Calculated properties

When the band of the O-H stretch of OH bonded to Hf (the highest in wavenumber of 3 such; one mode per cell) at the reacting site after the step O-Hf(C5H5)(OH)2* + H2O → O-Hf(OH)3* + CpH (earlier: HfCp(NMe2)3 binds at O-H and loses NMe2 as HNMe2, then H2O replaces the grafted group's NMe2 with OH, releasing HNMe2 (twice)) on OH-terminated α-cristobalite SiO₂(101) with 4.9 single Si-OH groups per nm² (cell area 1.6 nm²) is calculated with r²SCAN+rVV10 (remark: the product may have lower forms), the bond length averaged over the stretching bonds is 0.953 Å and the bond-projected interatomic force constant in Cartesian coordinates is 53.7 eV/Å².